We ran LDA on r²SCAN+rVV10 geometries on a free-standing (100) film of 6 cation layers cut from polar orthorhombic (Pca21) HfO2 (polar axis c, with 4 H2O taken up on each face per 25 Å² cell) (remark: the same calculation in r2SCAN+rVV10 missed its lab check) and found that its surface energy (mean of both faces, relative to the crystal and free H2O at 0 K) is -1.80 J/m^2 and its mean H$_{2}$O uptake energy per molecule, relative to the adsorbate-free film (negative if downhill) is -1.465 eV.

We ran r²SCAN+rVV10 on a free-standing (101) film of 4 cation layers cut from polar orthorhombic (Pca21) Hf0.5Zr0.5O2 (polar axis c, Hf and Zr in alternate planes, with 3 H2O taken up on each face and 1 × (H⁺ taken off on the positive face and H⁺ added on the negative face) per 37 Å² cell) (remark: not checked against measurements) and found that its surface energy (mean of both faces, relative to the crystal and free H2O at 0 K) is -0.11 J/m^2, its excess energy over the bulk monoclinic (P21/c) polymorph and free H$_{2}$O molecules at 0 K is -22.3 meV per cation, its energy of the parent bulk crystal relative to the bulk monoclinic (P21/c) phase is 38.7 meV per cation and its reaction energy per cell of the bare film taking up H$_{2}$O (negative when exothermic) is -10.013 eV.

We ran PBEsol on r²SCAN+rVV10 geometries on an isolated slab with 5 metal-atom layers built from bulk non-polar Pbcn ZrO$_{2}$ in the (111) orientation (orientation given in the axes of a 5.0 × 5.6 × 5.2 Å cell, both faces clean) (remark: not checked against measurements; the Pbcn crystal isn't quite a minimum; it may have no barrier to the lower form; only metastable) and found that its surface energy (mean of both faces) is 1.24 J/m^2, its energy difference E − E$_{m}$ (m: bulk monoclinic P21/c phase) is 532.8 meV per cation and its absolute difference in E$_{vac}$ between the top and bottom surfaces is 0.00 eV.

When a free-standing (001) film of 6 cation layers cut from α-PbO2-type (Pbcn) TiO2 (indexed on a 4.5 × 5.5 × 4.9 Å cell, bare) is calculated with one-shot HSE06 on r²SCAN+rVV10 orbitals and geometries (remark: not checked against measurements), the surface energy (mean of both faces) is 1.16 J/m^2.